DFT results

We ran HSE06 on r2SCAN geometries on an O atom (bonded to 2 In and 1 Zn; to 2 In, 1 Ga and 1 Zn without the defect; 3.02 Å from the defect) at an O vacancy holding one H (charge -1; as H on metal; the missing O was bonded to 1 In, 2 Ga and 1 Zn; nearest metals Ga at 2.0 Å, Zn at 2.0 Å, Ga at 2.2 Å, In at 2.4 Å and Zn at 3.3 Å) in glassy InGaZnO4 (remark: such values missed their lab check; a learned potential made the glass; it may ionize in a larger cell; metals trap two of the electrons, and in HSE06 such forms are almost never as stable as charge +1) and found that its oxygen-17 quadrupolar coupling C_Q is 3.45 MHz.